crystal, space group, method, surface energy [J/m²]
Ca2As3 (10-3), "P2/c, monoclinic", r2SCAN, 0.64